First-principles data

| formula | space group | system | theory | remark | result |
|---|---|---|---|---|---|
| Zr₃Cu₄Al₂ | C2/m | - | DFT (LDA) | - | calculated bandgap energy 0.0 eV |
| Ti₂WGe₂ (1 0 1) surface | P4/mbm | 12.3-Å-thick slab | DFT-r2SCAN | - | average nearest-neighbor distance ⟨d_NN⟩ 2.529 Å; separation of the film's two opposite outermost atomic planes 11.92 Å; smallest interatomic separation 2.462 Å |
| Sc3Au2Ga4 | C2/m | (001) surface, 21.9 Å film | DFT-r2SCAN | - | near-Fermi-level density of states (DOS, window half-width ≈ 0.2 eV) 0.425 states/eV per atom |
| CoAg₂Cu₃ | P-3m1 | - | DFT-r2SCAN | - | lowest ω_opt(Γ) (< 0 if imaginary) 43.55 cm^-1 |
| MnGaIn | Amm2 | - | DFT-PBEsol | - | cell parameter a 4.394 Å; b-axis length 5.496 Å; unit-cell edge length c 8.862 Å; density ρ 7.432 g/cm3; average nearest-neighbor distance ⟨d_NN⟩ 2.567 Å; mean bond length at the In site for 10-fold coordination 2.866 Å |
| CrRh (1 1 0) surface | P4/mmm | 5.5-Å-thick slab | DFT-PBEsol | doubtful | workfunction 4.8 eV |
| InAl₅P₆ | C222 | neutral Vac(Al) (site 2 of 3), supercell size: 24 atoms | DFT-HSE06 | doubtful: the cell, or its vacuum, may be too small for this result | calculated widest gap in the density of states around E_F 1.571 eV |
| VWFe₂ | - | slab cut parallel to the (110) plane, thickness t ≈ 8 Å | DFT-HSE06 | - | near-Fermi-level density of states (DOS, window half-width ≈ 0.2 eV) 0.617 states/eV per atom |